oxygen vacancy (V_O) in low-density amorphous InGaZnO4 (ρ = 5.53 g/cm³), 168-atom supercell, sample 6, E_F at the CBM, referenced to ½O2 / HISS (remark: a learned potential made the glass; not checked against measurements; corrected for the glass's own relaxation) / E_form (q = +2, most stable site): 3.33 eV